{"formula": "InB2N3", "sg": "R-3c", "case": "sheet, 3 layers", "xc": "PBE+D2", "CBM depth below vacuum [eV]": 3.29}
{"formula": "cubic C (carbon)", "sg": "Fd-3m", "case": "(1 1 0) face, 3.8 Å layer with hydrogen surface passivation", "xc": "r2SCAN", "CBM depth below vacuum [eV]": 0.70}
{"formula": "Ba4In2S5Te2", "sg": "P4/mbm", "case": "(100) surface, 8.5 Å film", "xc": "PBE0@PBE", "CBM depth below vacuum [eV]": 2.24}
{"formula": "2H-tungsten(IV) telluride", "case": "atomically thin sheet, 3 monolayers", "xc": "optB86b-vdW", "CBM depth below vacuum [eV]": 3.86}